Simulation summary

formula & space group & functional & result \\
\hline
ZnV$_{3}$(P$_{2}$O$_{7}$)$_{2}$ & P2$_{1}$/c & r2SCAN+U & Zn 3d electron count per atom (filled states) 10; DOS-weighted average of E − E$_{VBM}$ over occupied Zn 3d states -7.65 eV; V 3d electron count per atom (filled states) 3.5; DOS-weighted average of E − E$_{VBM}$ over occupied V 3d states -1.05 eV; P 3p electron count per atom (filled states) 1.0; DOS-weighted average of E − E$_{VBM}$ over occupied P 3p states -8.08 eV \\
Sn$_{3}$SbAs$_{2}$ & Fmm2 & r2SCAN+rVV10 & Sn 5s electron count per atom (filled states) 1.6; DOS-weighted average of E − E$_{F}$ over occupied Sn 5s states -6.95 eV; Sn 5p electron count per atom (filled states) 2.2; Sb 5s electron count per atom (filled states) 1.6; DOS-weighted average of E − E$_{F}$ over occupied Sb 5s states -9.43 eV; Sb 5p electron count per atom (filled states) 3.3 \\
Ag$_{3}$TeS$_{3}$ & P2$_{1}$/m & DFT (r2SCAN) & S 3p electron count per atom (filled states) 4.7; DOS-weighted average of E − E$_{F}$ over occupied S 3p states -3.67 eV \\
Zr$_{4}$C$_{2}$Bi & R-3m & DFT (r2SCAN) & Zr 4d electron count per atom (filled states) 2.9; DOS-weighted average of E − E$_{F}$ over occupied Zr 4d states -2.52 eV; C 2p electron count per atom (filled states) 3.3; DOS-weighted average of E − E$_{F}$ over occupied C 2p states -3.43 eV; Bi 6s electron count per atom (filled states) 1.7; DOS-weighted average of E − E$_{F}$ over occupied Bi 6s states -11.82 eV \\
Al$_{8}$Ta$_{6}$O$_{27}$F & P1 & DFT (r2SCAN) & Al 3p electron count per atom (filled states) 0.6; DOS-weighted average of E − E$_{VBM}$ over occupied Al 3p states -4.05 eV; Ta 5d electron count per atom (filled states) 2.3; DOS-weighted average of E − E$_{VBM}$ over occupied Ta 5d states -3.79 eV; O 2p electron count per atom (filled states) 5.0; DOS-weighted average of E − E$_{VBM}$ over occupied O 2p states -2.56 eV \\
La3GdO4Br4 & P4mm & DFT (r2SCAN) & La 5d electron count per atom (filled states) 1.2; DOS-weighted average of E − E$_{VBM}$ over occupied La 5d states -2.07 eV; La 4f electron count per atom (filled states) 0.2; DOS-weighted average of E − E$_{VBM}$ over occupied La 4f states -1.17 eV; Gd 5d electron count per atom (filled states) 1.2; DOS-weighted average of E − E$_{VBM}$ over occupied Gd 5d states -2.13 eV \\
MgGa$_{2}$Cl$_{6}$ & C2/c & r2SCAN+rVV10 & Ga 4s electron count per atom (filled states) 1.0; DOS-weighted average of E − E$_{VBM}$ over occupied Ga 4s states -6.25 eV; Ga 4p electron count per atom (filled states) 1.6; Cl 3p electron count per atom (filled states) 5.5; DOS-weighted average of E − E$_{VBM}$ over occupied Cl 3p states -1.92 eV \\
Fe4BiSb12 & Im-3 & DFT (r2SCAN) & Sb 5s electron count per atom (filled states) 1.7; DOS-weighted average of E − E$_{F}$ over occupied Sb 5s states -9.26 eV; Sb 5p electron count per atom (filled states) 3.3; DOS-weighted average of E − E$_{F}$ over occupied Sb 5p states -3.07 eV \\